Simulation summary

rMS-RPBEl gives SrY4Se5 in R-3m (remark: doubtful: it includes the strain energy of another functional's geometry) a formation energy of -1.80 eV/atom.
DFT-r2SCAN gives YZrPSe in R3m a formation energy of -1.74 eV/atom.